DFT results

r²SCAN+U predicts that Ca2W3O8 [Cm] (at 300 K) has a 50% thermal conductivity accumulation frequency of 57 1/cm and a 90% thermal conductivity accumulation frequency of 129 1/cm.
DFT (r2SCAN) gives Ba3MgSb2O9 [P63/mmc] (at 300 K) a 50% thermal conductivity accumulation frequency of 62 1/cm and a 90% thermal conductivity accumulation frequency of 236 1/cm.
r²SCAN+rVV10 gives CrV2S6 [P2/c] (at 600 K) a 50% thermal conductivity accumulation frequency of 44 1/cm and a 90% thermal conductivity accumulation frequency of 100 1/cm.
DFT (r2SCAN) predicts that AgZn2GaO4 [I-42m] (at 300 K) has a 50% thermal conductivity accumulation frequency of 90 1/cm and a 90% thermal conductivity accumulation frequency of 188 1/cm.